Simulation summary

Calculations on the (10-11) surface of Nb6Cr7 [R-3m] (4.2 Å film) with DFT-r2SCAN yield a calculated band gap of 0.00 eV. With DFT-r2SCAN, we obtain for a neutral Se vacancy (V$_{\mathrm{Se}}$) in Na$_{2}$FeSe$_{2}$ [Ibam] (30-atom supercell, referenced to the pure elements) (remark: not the ground state) a defect formation energy of 3.63 eV. Calculations on substitutional Hg on the Al site (Hg$_{\mathrm{Al}}$) (site 3 of 3) in FeCo$_{6}$Al$_{5}$ [C2/m] (site fraction 1/15) with DFT-r2SCAN yield a density of states within about 0.4 eV of the Fermi level of 0.471 states/eV per atom, a spin polarisation near the Fermi level of 8.24 %, a net spin moment of the cell of 20.31 μB and a largest spin moment on one atom of 3.015 μB. Calculations on Zr$_{4}$ZnGaC$_{2}$ (11-20) [P-6m2] (t$_{film}$ = 8.2 Å) with DFT-HSE06 yield a density of states within about 0.2 eV of the Fermi level of 0.495 states/eV per atom. With DFT-r2SCAN, we obtain for BaSrSi [F-43m] a volume of 40.1 Å³ per atom. Calculations on a neutral Au vacancy in Rb2KAu3Bi2 [R-3m] (32-atom cell, from the pure elements) with DFT-PBEsol (remark: doubtful) yield a defect formation energy of 0.54 eV. With r2SCAN+rVV10, we obtain for substitutional Sc on the Zr site (Sc$_{\mathrm{Zr}}$) in ZrMo$_{2}$O$_{8}$ [C2/m] (site fraction 1/4) (remark: doubtful: the cells may differ in a second way, such as a distortion that only some of them made, so their differences needn't come from the stated change) a substitution energy of 3.26 eV. With r2SCAN+SOC, we obtain for Y3N2 [R-3m] a density of states within about 0.4 eV of the Fermi level of 0.579 states/eV per atom. Calculations on Zr$_{2}$Sn [P6$_{3}$/mmc] with AM05 yield a density of states within about 0.4 eV of the Fermi level of 0.680 states/eV per atom. Calculations on Pb substituting for Ge in GeS [P21/m] (4.17% Pb) with DFT-HSE06 yield a calculated widest gap near the Fermi level of 0.964 eV and a calculated gap between filled and empty levels of 0.964 eV. When undoped GeS (orthorhombic, Pnma) is measured, the band gap is 1.65 eV (direct). With DFT-HSE06, we obtain for Au$_{8}$Al [I4/mmm] a volume of 17.2 Å³ per atom. Calculations on SrCuInSe$_{3}$ (0 1 0) [P2$_{1}$/m] (t$_{film}$ = 10.1 Å) with DFT-HSE06 yield an ionization potential of 5.73 eV. With DFT-HSE06, we obtain for MgBe$_{2}$S$_{3}$ [Cc] a lattice constant a of 6.246 Å, a lattice constant b of 10.95 Å, a lattice constant c of 6.184 Å, a density of 2.292 g/cm³, a mean distance to the nearest neighbour of 2.154 Å and a β of the conventional cell of 108.3 °. With DFT-HSE06, we obtain for substitutional In on the Au site (In$_{\mathrm{Au}}$) in Sr$_{3}$Pt$_{7}$Au$_{2}$ [C2/m] (site fraction 1/6) a substitution energy of -0.55 eV. Calculations on ScAl$_{2}$ (10-10) [P6$_{3}$/mmc] (t$_{film}$ = 9.2 Å) with r2SCAN+rVV10 yield a surface energy of 1.57 J/m². Calculations on VB$_{3}$ [R-3m] with DFT-r2SCAN yield a density of states within about 0.4 eV of the Fermi level of 0.197 states/eV per atom. Calculations on the (10-10) surface of LiInSe2 [R-3m] (11.2 Å film) with optB88-vdW (remark: doubtful: it includes the strain energy of another functional's geometry) yield a surface energy of 0.86 J/m². With DFT-PBEsol, we obtain for P substituting for C in Cr2C [R-3m] (25% P) a density of states within about 0.4 eV of the Fermi level of 0.838 states/eV per atom. Calculations on the neutral C interstitial (C$_{\mathrm{i}}$) in IrRh [R-3m] (32-atom simulation cell) with mBEEF yield a density of states within about 0.4 eV of the Fermi level of 1.081 states/eV per atom. Calculations on Li$_{2}$CaBr$_{4}$ (1 1 0) [C2/m] (t$_{film}$ = 8.1 Å) with PET-MAD-S 1.6 (machine-learned potential) yield a surface energy of 0.25 J/m². With r2SCAN+D3(BJ), we obtain for an atomically thin sheet of ZrSn$_{2}$SSe$_{5}$ [Cm] (2-layer slab) an electron affinity of 5.61 eV. With MGGAC, we obtain for the neutral Ar interstitial (Ar$_{\mathrm{i}}$) in BeZnTe$_{2}$ [P-4m2] (32-atom simulation cell) a calculated widest gap near the Fermi level of 2.272 eV and a calculated gap between filled and empty levels of 2.272 eV. Calculations on the neutral H interstitial (H$_{\mathrm{i}}$) in Ni$_{6}$In$_{2}$N [P4/mmm] (36-atom simulation cell) with MS-PBEl yield a density of states within about 0.4 eV of the Fermi level of 0.687 states/eV per atom. Calculations on the neutral C interstitial (C$_{\mathrm{i}}$) in TaIrSi [Pnma] (24-atom simulation cell) with DFT-r2SCAN yield a largest shift of a host atom of 0.153 Å. Calculations on substitutional Ta on the Hf site (Ta$_{\mathrm{Hf}}$) in Hf$_{4}$InSn [P4/mcc] (site fraction 1/16) with HISS yield a density of states within about 0.4 eV of the Fermi level of 0.408 states/eV per atom. Calculations on HfSeTe [P1] with DFT (LDA) yield a density of states within about 0.4 eV of the Fermi level of 0.213 states/eV per atom. Calculations on Sr$_{4}$HfO$_{6}$ [R-3c] with AM05 yield a calculated widest gap near the Fermi level of 3.835 eV and a calculated gap between filled and empty levels of 3.835 eV. With DFT-r2SCAN, we obtain for ScPdCuNi3 [R3m] a density of states within about 0.4 eV of the Fermi level of 1.105 states/eV per atom and an energy of mixing from ScPdNi4 and ScPdCu4 in the F-43m structure of 3.533 meV/atom. Calculations on WRu$_{2}$Ga (1 1 0) [P4/mmm] (t$_{film}$ = 6.3 Å) with DFT (LDA) yield a density of states within about 0.2 eV of the Fermi level of 0.916 states/eV per atom. With DFT-HSE06, we obtain for CaYO$_{2}$Cl (0 1 0) [C2/m] (t$_{film}$ = 7.9 Å) a calculated smallest direct gap of 4.868 eV. Calculations on Nb$_{3}$Ta [Fmmm] with DFT (LDA) yield a density of states within about 0.4 eV of the Fermi level of 1.419 states/eV per atom. With HSEsol, we obtain for PbF3 [Fm-3m] a mean electron mass of 0.47 electron masses.